Simulation summary

We ran r2SCAN+rVV10 on antipolar orthorhombic (Pbca) Hf0.5Zr0.5O2 doped with 3.12 cat.% Be, charge-compensated by oxygen vacancies on 1.56% of the O sites (fully relaxed, single Zr16Hf15BeO63 SQS) and found that its effective coordination number around Be is 3.0, its average bond length of Be is 1.573 Å, its effective coordination number around Hf is 6.7, its average bond length of Hf is 2.128 Å, its effective coordination number around Zr is 6.7 and its average bond length of Zr is 2.147 Å.